{"formula": "CdSiSb2", "sg": "P4/mmm", "case": "on the lattice of CuSiSb2", "xc": "PBE", "density of states within about 0.2 eV of the Fermi level [states/eV per atom]": 0.453}
{"formula": "BrGeI", "case": "ultrathin sheet, under an in-plane biaxial strain of +1%", "xc": "r2SCAN", "calculated band gap [eV]": 2.57}
{"formula": "Al4Ba", "sg": "I4/mmm", "xc": "r2SCAN", "volume [Å³/atom]": 23.6}
{"formula": "MgZnO2", "sg": "R3m", "xc": "WC", "remark": "without LO-TO splitting", "highest zone-center phonon [cm-1]": 551}
{"formula": "CsF7K2Mn2", "sg": "I4/mmm", "xc": "PBE+U", "formation energy [eV/atom]": -3.01}
{"formula": "nickel(II) selenide (NiSe)", "sg": "P42/mmc", "case": "uniaxial strain ∥ [001]: +3%, transverse dimensions constant", "xc": "r2SCAN", "mean Fermi velocity [10⁵ m/s]": 1.485, "energy relative to the unstrained cell [meV/atom]": 9.603, "uniaxial stress, positive in tension [GPa]": 5.486}
{"formula": "Mn2STe", "sg": "R-3m", "xc": "PET-OMat-S (machine-learned potential)", "remark": "not the ground state", "volume [Å³/atom]": 19.1}
{"formula": "AlGa2P3", "sg": "I-4m2", "case": "-0.75% biaxial strain parallel to (001)", "xc": "PBE", "volume [Å³/atom]": 21.0}